First-principles data

According to r2SCAN, a Zn atom (bonded to 4 O; 3.11 Å from the defect) at an O vacancy (charge +2; the missing O was bonded to 1 Ga and 2 Zn; nearest metals Zn at 2.2 Å, Ga at 2.3 Å, Zn at 2.5 Å, Zn at 3.1 Å and Ga at 3.7 Å) in InGaZnO₄ (amorphous, low density, 5.53 g/cm³) (remark: such values missed their lab check; a learned potential made the glass) has a ⁶⁷Zn quadrupolar coupling constant C_Q of 25.7 MHz and an asymmetry ηQ of the quadrupole coupling tensor of 0.44.

According to r2SCAN+rVV10, the reaction O-H* + O-Ru(EtCp)* → (O)2Ru* + EtCpH (later ligand exchange; following O-H* + Ru(EtCp)(dmpd) → O-Ru(EtCp)* + Hdmpd; the grafted Ru is bonded to one O and one OH of the surface; dmpd = 2,4-dimethylpentadienyl) on a-SiO₂ with 4.1 OH/nm² (1.45 nm² surface cell) (remark: may be largely strain; one patch of a glass that a learned potential made) has a product-state bond length of the newly formed Ru–O bond of 1.89 Å.